Compound  Space group  Case  lab value  Method  Theoretical bandgap [eV]
AgIr2Sc3  P4/mmm  -  -  MS-PBEl  0.0
Hf2N2S  Immm  fixed Hf2N2Se cell  -  TASK  3.0
Cu2Ga2ScY  P-3m1  -  -  HSE03  0.0
TaNi6Cd  P4/mmm  on the lattice of TaNi6In  -  HISS  0.0
Cr4Ru  I4/m  +1% equibiaxial strain in (001)  -  WC  0.0
In2S2Se2Zn  P1  pressurized to 8 GPa  -  SCAN0  3.2
NbNi2  Cmcm  -  -  DFT (PBEsol)  0.0
Mg3BN3 (magnesium boronitride)  P4/mmm  -1.6% equibiaxial strain in (001)  -  MN12-SX  1.5
AgNaSiTe4Zn  I-4  -  -  DFT (r2SCAN)  1.7
CoPS4  C2/m  -  -  PBEsol+DMFT  1.1
YNi2Si2  I4/mmm  -2% biaxial strain in the (110) plane  -  r2SCAN+SOC  0.0
F6NO2P  C2/m  pressurized to 1 GPa  -  HISS  7.0
O4Rb2SbTl  Imm2  fixed Rb2TlPO4 cell  -  r2SCAN+D3(BJ)-ATM  3.3
Ga5AlPAs5  P3m1  -  -  hybrid DFT (HSE06)  1.5
L12 NbRu3  -  -2.4% equibiaxial strain in (111)  unstrained NbRu3 (phase not stated): band gap = 0 eV (a metal, no gap)  optB88-vdW  0.0
CuGa2Pt  I-4m2  -  -  DFT (LDA)  0.0